Simulation summary

With DFT-r2SCAN, we obtain for orthorhombic Rb6Si10O23 [No. 38] an electron DOS mass m_de of 0.48 m_e, a conduction-band effective DOS at 300 K of 8.3e+18 per cm³, a gap to the next-higher conduction band of 2.13 eV, an effective hole mass of 11 m_e, a density-of-states mass m_d* for holes of 14 m_e and a valence-band effective DOS at 300 K of 1.3e+21 per cm³.

Calculations on triclinic CsAgCo2Cl8 [No. 1] with r2SCAN+U+rVV10 yield an electron DOS mass m_de of 11 m_e, a conduction-band effective DOS at 300 K of 9e+20 per cm³, a splitting between the lowest CB and the next like-spin CB of 0.07 eV, an effective hole mass of 10 m_e, a density-of-states mass m_d* for holes of 9.5 m_e and a valence-band effective DOS at 300 K of 7.4e+20 per cm³.

With r2SCAN+rVV10, we obtain for monoclinic CsKTlCl3 [No. 11] an electron DOS mass m_de of 9.0 m_e, a conduction-band effective DOS at 300 K of 6.8e+20 per cm³, a gap to the next-higher conduction band of 0.00 eV, an effective hole mass of 8.4 m_e, a density-of-states mass m_d* for holes of 13 m_e and a valence-band effective DOS at 300 K of 1.1e+21 per cm³.

Calculations on K3Cu3Ta2S8 [C2/c] with r2SCAN+rVV10 yield an electron DOS mass m_de of 4.9 m_e, a conduction-band effective DOS at 300 K of 2.7e+20 per cm³, a gap to the next-higher conduction band of 0.00 eV, an effective hole mass of 2.9 m_e, a density-of-states mass m_d* for holes of 5.3 m_e and a valence-band effective DOS at 300 K of 3.1e+20 per cm³.

With DFT-r2SCAN, we obtain for monoclinic CsRbCdPb [No. 11] an electron DOS mass m_de of 0.67 m_e, a conduction-band effective DOS at 300 K of 1.4e+19 per cm³, a gap to the next-higher conduction band of 0.21 eV, an effective hole mass of 2.0 m_e, a density-of-states mass m_d* for holes of 5.1 m_e and a valence-band effective DOS at 300 K of 2.9e+20 per cm³.

Calculations on tetragonal NiAlCrO4 [No. 76] with r2SCAN+U yield an electron DOS mass m_de of 7.8 m_e, a conduction-band effective DOS at 300 K of 5.5e+20 per cm³, a splitting between the lowest CB and the next like-spin CB of 0.00 eV, an E_CBM(opposite spin) − E_CBM of 1.27 eV, an effective hole mass of 11 m_e and a density-of-states mass m_d* for holes of 13 m_e.

Calculations on monoclinic CaThSi2O7 [No. 5] with DFT-r2SCAN yield an electron DOS mass m_de of 0.64 m_e, a conduction-band effective DOS at 300 K of 1.3e+19 per cm³, a gap to the next-higher conduction band of 0.75 eV, an effective hole mass of 4.4 m_e, a density-of-states mass m_d* for holes of 5.4 m_e and a valence-band effective DOS at 300 K of 3.1e+20 per cm³.

Calculations on monoclinic Rb2InNpBr6 [No. 14] with r2SCAN+rVV10 yield an electron DOS mass m_de of 16 m_e, a conduction-band effective DOS at 300 K of 1.6e+21 per cm³, a splitting between the lowest CB and the next like-spin CB of 0.00 eV, an E_CBM(opposite spin) − E_CBM of 0.76 eV, an effective hole mass of 3.7 m_e and a density-of-states mass m_d* for holes of 2.5 m_e.

With r2SCAN+U, we obtain for orthorhombic VOF [No. 40] an electron DOS mass m_de of 6.3 m_e, a conduction-band effective DOS at 300 K of 4e+20 per cm³, a splitting between the lowest CB and the next like-spin CB of 0.00 eV, an E_CBM(opposite spin) − E_CBM of 1.41 eV, an effective hole mass of 3.0 m_e and a density-of-states mass m_d* for holes of 2.2 m_e.

Calculations on orthorhombic LaYGa2O6 [No. 26] with DFT-r2SCAN yield an electron DOS mass m_de of 0.51 m_e, a conduction-band effective DOS at 300 K of 9.2e+18 per cm³, a gap to the next-higher conduction band of 1.00 eV, an effective hole mass of 3.3 m_e, a density-of-states mass m_d* for holes of 3.1 m_e and a valence-band effective DOS at 300 K of 1.4e+20 per cm³.

Calculations on orthorhombic NaZn2(SeO3)2(OH) [No. 62] with DFT-r2SCAN yield an electron DOS mass m_de of 1.4 m_e, a conduction-band effective DOS at 300 K of 4.3e+19 per cm³, a gap to the next-higher conduction band of 0.03 eV, an effective hole mass of 4.6 m_e, a density-of-states mass m_d* for holes of 4.5 m_e and a valence-band effective DOS at 300 K of 2.4e+20 per cm³.

Calculations on rhombohedral Cs2LiRh3F12 [No. 166] with DFT-r2SCAN yield an electron DOS mass m_de of 14 m_e, a conduction-band effective DOS at 300 K of 1.4e+21 per cm³, a gap to the next-higher conduction band of 0.00 eV, an effective hole mass of 11 m_e, a density-of-states mass m_d* for holes of 13 m_e and a valence-band effective DOS at 300 K of 1.1e+21 per cm³.

With r2SCAN+rVV10, we obtain for Rb3GdI4Br2 [C2] an electron DOS mass m_de of 25 m_e, a conduction-band effective DOS at 300 K of 3.1e+21 per cm³, a splitting between the lowest CB and the next like-spin CB of 0.04 eV, an E_CBM(opposite spin) − E_CBM of 1.00 eV, an effective hole mass of 5.2 m_e and a density-of-states mass m_d* for holes of 5.4 m_e.

With r2SCAN+rVV10, we obtain for orthorhombic TlHgCl3 [No. 62] an electron DOS mass m_de of 1.6 m_e, a conduction-band effective DOS at 300 K of 5.2e+19 per cm³, a gap to the next-higher conduction band of 0.00 eV, an effective hole mass of 1.9 m_e, a density-of-states mass m_d* for holes of 3.6 m_e and a valence-band effective DOS at 300 K of 1.7e+20 per cm³.

Calculations on rhombohedral CsNaLiP [No. 160] with r2SCAN+rVV10 yield an electron DOS mass m_de of 0.20 m_e, a conduction-band effective DOS at 300 K of 2.3e+18 per cm³, a gap to the next-higher conduction band of 3.39 eV, an effective hole mass of 1.3 m_e, a density-of-states mass m_d* for holes of 3.3 m_e and a valence-band effective DOS at 300 K of 1.5e+20 per cm³.

Calculations on hexagonal LaMg3Bi3 [No. 176] with r2SCAN+rVV10 yield an electron DOS mass m_de of 2.4 m_e, a conduction-band effective DOS at 300 K of 9.6e+19 per cm³, a gap to the next-higher conduction band of 0.00 eV, an effective hole mass of 0.26 m_e, a density-of-states mass m_d* for holes of 0.41 m_e and a valence-band effective DOS at 300 K of 6.5e+18 per cm³.

With r2SCAN+U+rVV10, we obtain for monoclinic TlCaMnBr5 [No. 15] an electron DOS mass m_de of 2.5 m_e, a conduction-band effective DOS at 300 K of 1e+20 per cm³, a splitting between the lowest CB and the next like-spin CB of 0.14 eV, an effective hole mass of 5.0 m_e, a density-of-states mass m_d* for holes of 6.3 m_e and a valence-band effective DOS at 300 K of 4e+20 per cm³.

Calculations on Co3Al2Si3O12 garnet with r2SCAN+U yield an electron DOS mass m_de of 32 m_e, a conduction-band effective DOS at 300 K of 4.5e+21 per cm³, a splitting between the lowest CB and the next like-spin CB of 0.00 eV, an effective hole mass of 2.1 m_e, a density-of-states mass m_d* for holes of 2.0 m_e and a valence-band effective DOS at 300 K of 7.1e+19 per cm³.

Calculations on cubic Fr2KPuBr6 [No. 225] with r2SCAN+rVV10 yield an electron DOS mass m_de of 17 m_e, a conduction-band effective DOS at 300 K of 1.7e+21 per cm³, a splitting between the lowest CB and the next like-spin CB of 0.00 eV, an E_CBM(opposite spin) − E_CBM of 1.67 eV, a density-of-states mass m_d* for holes of 21 m_e and a valence-band effective DOS at 300 K of 2.3e+21 per cm³.

With r2SCAN+rVV10, we obtain for rhombohedral Ag3Sc3HfTe8 [No. 166] an electron DOS mass m_de of 1.0 m_e, a conduction-band effective DOS at 300 K of 2.5e+19 per cm³, a gap to the next-higher conduction band of 0.00 eV, an effective hole mass of 0.25 m_e, a density-of-states mass m_d* for holes of 0.56 m_e and a valence-band effective DOS at 300 K of 1.1e+19 per cm³.

Calculations on monoclinic CsPuGeTe3 [No. 11] with r2SCAN+rVV10 yield an electron DOS mass m_de of 1.6 m_e, a conduction-band effective DOS at 300 K of 5e+19 per cm³, a splitting between the lowest CB and the next like-spin CB of 0.00 eV, an E_CBM(opposite spin) − E_CBM of 0.00 eV, an effective hole mass of 2.2 m_e and a density-of-states mass m_d* for holes of 3.2 m_e.

Calculations on hexagonal Cm(BF4)3 [No. 176] with DFT-r2SCAN yield an electron DOS mass m_de of 27 m_e, a conduction-band effective DOS at 300 K of 3.6e+21 per cm³, a splitting between the lowest CB and the next like-spin CB of 0.00 eV, an E_CBM(opposite spin) − E_CBM of 2.86 eV, a density-of-states mass m_d* for holes of 38 m_e and a valence-band effective DOS at 300 K of 5.9e+21 per cm³.

Calculations on monoclinic AgPdO2 [No. 10] with DFT-r2SCAN yield an electron DOS mass m_de of 2.0 m_e, a conduction-band effective DOS at 300 K of 7.2e+19 per cm³, a gap to the next-higher conduction band of 0.88 eV, an effective hole mass of 1.4 m_e, a density-of-states mass m_d* for holes of 2.1 m_e and a valence-band effective DOS at 300 K of 7.6e+19 per cm³.

With r2SCAN+U, we obtain for monoclinic Li4CrSnO6 [No. 5] an electron DOS mass m_de of 8.3 m_e, a conduction-band effective DOS at 300 K of 6e+20 per cm³, a splitting between the lowest CB and the next like-spin CB of 2.36 eV, an E_CBM(opposite spin) − E_CBM of 1.51 eV, an effective hole mass of 3.3 m_e and a density-of-states mass m_d* for holes of 4.6 m_e.

With r2SCAN+U, we obtain for triclinic SrV4O10 [No. 2] an electron DOS mass m_de of 9.8 m_e, a conduction-band effective DOS at 300 K of 7.7e+20 per cm³, a splitting between the lowest CB and the next like-spin CB of 0.01 eV, an E_CBM(opposite spin) − E_CBM of 0.18 eV, an effective hole mass of 5.3 m_e and a density-of-states mass m_d* for holes of 6.5 m_e.

Calculations on orthorhombic GaNpBr4 [No. 74] with r2SCAN+rVV10 yield an electron DOS mass m_de of 13 m_e, a conduction-band effective DOS at 300 K of 1.1e+21 per cm³, a splitting between the lowest CB and the next like-spin CB of 0.00 eV, an effective hole mass of 3.2 m_e, a density-of-states mass m_d* for holes of 6.4 m_e and a valence-band effective DOS at 300 K of 4.1e+20 per cm³.

With DFT-r2SCAN, we obtain for orthorhombic ZnCrO4 [No. 63] an electron DOS mass m_de of 2.7 m_e, a conduction-band effective DOS at 300 K of 1.1e+20 per cm³, a gap to the next-higher conduction band of 0.18 eV, an effective hole mass of 1.6 m_e, a density-of-states mass m_d* for holes of 1.5 m_e and a valence-band effective DOS at 300 K of 4.6e+19 per cm³.

With DFT-r2SCAN, we obtain for tetragonal BaZn2Sn2O7 [No. 139] an electron DOS mass m_de of 0.26 m_e, a conduction-band effective DOS at 300 K of 3.4e+18 per cm³, a gap to the next-higher conduction band of 2.42 eV, an effective hole mass of 1.7 m_e, a density-of-states mass m_d* for holes of 4.6 m_e and a valence-band effective DOS at 300 K of 2.5e+20 per cm³.

With r2SCAN+rVV10, we obtain for tetragonal C25H20Cl4O8S4Si [No. 82] an electron DOS mass m_de of 8.5 m_e, a conduction-band effective DOS at 300 K of 6.2e+20 per cm³, a gap to the next-higher conduction band of 0.51 eV, an effective hole mass of 14 m_e, a density-of-states mass m_d* for holes of 11 m_e and a valence-band effective DOS at 300 K of 9.1e+20 per cm³.

With r2SCAN+rVV10, we obtain for triclinic C15H11NO4S [No. 2] an electron DOS mass m_de of 5.6 m_e, a conduction-band effective DOS at 300 K of 3.3e+20 per cm³, a gap to the next-higher conduction band of 0.10 eV, an effective hole mass of 9.8 m_e, a density-of-states mass m_d* for holes of 11 m_e and a valence-band effective DOS at 300 K of 8.9e+20 per cm³.

With r2SCAN+U, we obtain for monoclinic Cs2Mo3O(PO4)(P2O7)2 [No. 11] an electron DOS mass m_de of 7.7 m_e, a conduction-band effective DOS at 300 K of 5.4e+20 per cm³, a splitting between the lowest CB and the next like-spin CB of 0.00 eV, an effective hole mass of 17 m_e, a density-of-states mass m_d* for holes of 6.5 m_e and a valence-band effective DOS at 300 K of 4.1e+20 per cm³.

With r2SCAN+U, we obtain for monoclinic Ni(BF4)F [No. 15] an electron DOS mass m_de of 30 m_e, a conduction-band effective DOS at 300 K of 4.2e+21 per cm³, a splitting between the lowest CB and the next like-spin CB of 0.38 eV, an effective hole mass of 4.3 m_e, a density-of-states mass m_d* for holes of 16 m_e and a valence-band effective DOS at 300 K of 1.6e+21 per cm³.